Simulation summary

Q: What does PBEsol ΔSCF on r2SCAN+rVV10 geometries give for a Si atom (in H6NSi2; bonded to 3 H and N; one of 2 alike) of reacted trisilylamine (split into SiH3 (on Ge) and H6NSi2 (on Si)) on p(2×2) asymmetric-dimer phase of clean Si0.5Ge0.5(100) (coverage 0.82 per nm²) (remark: its lab check passed, but had no case like this; one random arrangement of the alloy; other products may be lower)?
A: The core-level Si 2p3/2 binding energy (from the vacuum level of the adsorbate-free surface, calibrated to one measured line) is 105.57 eV and the core-level Si 2p3/2 binding-energy shift (relative to the substrate's own line) is 1.28 eV.

Q: What does r2SCAN ΔSCF on r2SCAN+rVV10 geometries give for a Si atom (bonded to 3 H and N, and to N of the surface) of intact adsorbed trisilylamine on TaN(100) (cubic, clean, distorted) (coverage 0.65 per nm²) (remark: its lab check passed, but had no case like this; the thin slab distorts; the surface is metastable, as it has a lower form; the slab is probably too thin, so it may be 0.4 eV off; at best metastable, as a reacted form is lower; a bond of the surface opens)?
A: The core-level Si 2p3/2 binding energy (from the Fermi level, calibrated to one measured line) is 101.96 eV.

Q: What does HSE06 ΔSCF on r2SCAN+rVV10 geometries give for a surface Si atom (bonded to 3 N, and to O of the adsorbate; 0.2 Å below the adsorbate-free surface's top heavy atom) beside reacted AlMe2(OiPr) (split into Al (on N), 2 × CH3 (on Si) and C3H7O (on Si)) on bare β-Si3N4(0001) (coverage 0.67 per nm²) (remark: its lab check passed, but had no case like this; the surface is metastable, as it has a lower form; other products may be lower)?
A: The core-level Si 2p3/2 binding energy (from the vacuum level of the adsorbate-free surface, calibrated to one measured line) is 107.58 eV and the core-level Si 2p3/2 binding-energy shift (relative to the substrate's own line) is 0.77 eV.

Q: What does r2SCAN ΔSCF on r2SCAN+rVV10 geometries give for a Si atom (in C8H20N2Si; bonded to 2 N, and to 2 Ir of the surface) of reacted SiH2(NHtBu)2 (split into C8H20N2Si (on Ir) and 2 × H (on Ir)) on bare Ir(111) (coverage 0.63 per nm²) (remark: its lab check passed, but had no case like this; other products may be lower)?
A: The core-level Si 2p3/2 binding energy (from the Fermi level, calibrated to one measured line) is 99.91 eV.